Simulation summary

ordered TlCl0.5I0.5 (P4/mmm, No. 123) / r2SCAN / electron effective mass 0.39 electron masses
Ca2SnGeF8 (P4mm, No. 99), keeping the Sr2SnGeF8 lattice / r2SCAN+rVV10 / electron effective mass 0.82 electron masses
BaSrTi2O6 (P4mm), -0.8% uniaxial strain along [110] / PBEsol / electron effective mass 0.57 electron masses
SnGeO4 (P21/c), +1% biaxial strain in the (001) plane / revPBE+D3 / electron effective mass 0.16 electron masses
SrZrO3 (R3m, No. 160) / LDA (VWN) / electron effective mass 0.66 electron masses
NaTaO3 (Pnma, No. 62) / r2SCAN / electron effective mass 1.43 electron masses
Li4TiCO6 (C2, No. 5) / MS2 (remark: doubtful) / electron effective mass 7.14 electron masses
TiSnS4 (P-3m1, No. 164), +1.6% (0001) biaxial strain / TPSS (remark: doubtful: the gap is so narrow that the bands may be inverted) / electron effective mass 0.73 electron masses